DFT results

A surface Rh atom (bonded to 9 Rh, and to O of the adsorbate; 0.1 Å above the adsorbate-free surface's top heavy atom) beside the adsorbed product of the step W(CO)5* → W(CO)4* + CO* (earlier: W(CO)6 dissociates at its bond to CO) on bare Rh(111) (coverage 1.01 per nm²) was studied in r2SCAN+rVV10 (remark: the product may have lower forms), where its lower end of the Rh–Rh bond-length range equals 2.64 Å, its longest Rh–Rh bond length equals 2.74 Å and its Rh–O bond length to the adsorbate equals 2.40 Å.